Simulation summary

According to r2SCAN meta-GGA, Hf2ZnAl5 (Pbam) has a formation energy per atom of -0.42 eV/atom.

According to r2SCAN+rVV10, RbNaGe2As2 (P3m1) has a formation energy per atom of -0.36 eV/atom.

At the r2SCAN+rVV10 level, (NH4)2ReI6 (P4/mnc) shows a formation energy per atom of -0.36 eV/atom.

According to r2SCAN meta-GGA, C14 Laves phase YTc2 has a formation energy per atom of -0.17 eV/atom.

At the r2SCAN meta-GGA level, La3RhO7 (Cmcm) shows a formation energy per atom of -2.82 eV/atom.

According to r2SCAN meta-GGA, RuPtGaAl (Pmmm) has a formation energy per atom of -0.76 eV/atom.

According to r2SCAN meta-GGA, Sr2ScSnO6 (Fm-3m) has a formation energy per atom of -2.75 eV/atom.

At the r2SCAN+rVV10 level, Y5Te6 (C2/m) shows a formation energy per atom of -1.66 eV/atom.

At the r2SCAN meta-GGA level, Zn5Al7 (Pmm2) shows a formation energy per atom of 0.04 eV/atom.

At the r2SCAN+U+rVV10 level, CaMnSn2Br8 (P2/m) shows a formation energy per atom of -1.25 eV/atom.

According to r2SCAN+U, MgMn6(PO4)6 (P1) has a formation energy per atom of -2.34 eV/atom.

According to r2SCAN meta-GGA, La2Ni6Al (P-3m1) has a formation energy per atom of -0.27 eV/atom.

According to r2SCAN meta-GGA, ScPuO4 (R-3m) has a formation energy per atom of -3.38 eV/atom.

At the r2SCAN+rVV10 level, Gd(NH3)Br3 (P-1) shows a formation energy per atom of -1.29 eV/atom.

According to r2SCAN meta-GGA, La3ZnGa (Fmmm) has a formation energy per atom of -0.38 eV/atom.

According to r2SCAN+rVV10, Sr3Pa2PuP6 (C2/m) has a formation energy per atom of -1.44 eV/atom.

According to r2SCAN meta-GGA, NpCo2Ge2 (I4/mmm) has a formation energy per atom of -0.45 eV/atom.

According to r2SCAN meta-GGA, Mg4PdSn2 (Cmmm) has a formation energy per atom of -0.25 eV/atom.

According to r2SCAN+rVV10, Rb2Hg3Sn2S8 (P21/c) has a formation energy per atom of -0.65 eV/atom.

According to r2SCAN+rVV10, CsRbGeOS2 (C2/m) has a formation energy per atom of -1.43 eV/atom.

At the r2SCAN meta-GGA level, Ta2NiPd6 (Fmmm) shows a formation energy per atom of -0.34 eV/atom.

According to r2SCAN meta-GGA, Hf6Fe5Ni (Immm) has a formation energy per atom of -0.18 eV/atom.

At the r2SCAN meta-GGA level, BaIrIn (C2/m) shows a formation energy per atom of -0.43 eV/atom.

According to r2SCAN meta-GGA, Zr3Ir (Cmcm) has a formation energy per atom of -0.53 eV/atom.

At the r2SCAN meta-GGA level, La2RuRh4B4 (Fmmm) shows a formation energy per atom of -0.74 eV/atom.

At the r2SCAN meta-GGA level, CsLu(BH4)4 (I41/a) shows a formation energy per atom of -0.36 eV/atom.

According to r2SCAN meta-GGA, LuNi5Sn (Pnma) has a formation energy per atom of -0.33 eV/atom.

According to r2SCAN meta-GGA, Rh7Ga (Fm-3m) has a formation energy per atom of -0.18 eV/atom.

According to r2SCAN meta-GGA, Ca3P4O13 (C2/c) has a formation energy per atom of -2.85 eV/atom.

According to r2SCAN meta-GGA, PtAgBi (F-43m) has a formation energy per atom of -0.10 eV/atom.

At the r2SCAN+rVV10 level, CsHgZnCl5 (C2/c) shows a formation energy per atom of -1.45 eV/atom.

At the r2SCAN meta-GGA level, Lu2Ti2O7 (P21) shows a formation energy per atom of -3.62 eV/atom.